DFT results

We ran DFT-HSE06 on CsPbI3 (I4/mcm) and found that its calculated widest gap near the Fermi level is 2.158 eV and its calculated gap between filled and empty levels is 2.158 eV.